r2SCAN gives PtCo3Zr2 [R-3m, No. 166] a single-crystal elastic constant C11 of 309 GPa, a single-crystal elastic constant C12 of 142 GPa, a single-crystal elastic constant C13 of 114 GPa, a single-crystal elastic constant C33 of 210 GPa, a single-crystal elastic constant C44 of 80.8 GPa and a single-crystal elastic constant C14 of 16.4 GPa.
r2SCAN predicts that Ru4Pt3 [I4/mmm] has a single-crystal elastic constant C11 of 608 GPa, a single-crystal elastic constant C12 of 109 GPa, a single-crystal elastic constant C13 of 203 GPa, a single-crystal elastic constant C33 of 472 GPa, a single-crystal elastic constant C44 of 148 GPa and a single-crystal elastic constant C66 of 130 GPa.
r2SCAN gives CoLaC [P21/c, No. 14] a single-crystal elastic constant C46 of -11.3 GPa.
r2SCAN gives Hf2NbZn [P4/mmm] (remark: elastically unstable) a single-crystal elastic constant C11 of 125 GPa, a single-crystal elastic constant C12 of 154 GPa, a single-crystal elastic constant C13 of 97.5 GPa, a single-crystal elastic constant C33 of 129 GPa, a single-crystal elastic constant C44 of 66.3 GPa and a single-crystal elastic constant C66 of 61.7 GPa.
r2SCAN predicts that In2ZnPt3Zr3 [Amm2, No. 38] has a single-crystal elastic constant C44 of 73.4 GPa, a single-crystal elastic constant C55 of 77.5 GPa and a single-crystal elastic constant C66 of 72.1 GPa.
r2SCAN+U predicts that CuMnPdO4 [Imma] has a single-crystal elastic constant C44 of 58.6 GPa, a single-crystal elastic constant C55 of 43.8 GPa and a single-crystal elastic constant C66 of 29.4 GPa.
r2SCAN+rVV10 predicts that Zn2KRbSb2 [P-3m1, No. 164] has a single-crystal elastic constant C11 of 89.9 GPa, a single-crystal elastic constant C12 of 26.1 GPa, a single-crystal elastic constant C13 of 9.2 GPa, a single-crystal elastic constant C33 of 34.9 GPa, a single-crystal elastic constant C44 of 14.4 GPa and a single-crystal elastic constant C14 of 0.9 GPa.
r2SCAN+rVV10 predicts that C6H8BaN6O8 [P-1, No. 2] has a single-crystal elastic constant C24 of 1.5 GPa, a single-crystal elastic constant C25 of 5.6 GPa, a single-crystal elastic constant C26 of -17.2 GPa, a single-crystal elastic constant C34 of 5.7 GPa, a single-crystal elastic constant C35 of 10.7 GPa and a single-crystal elastic constant C36 of -10.8 GPa.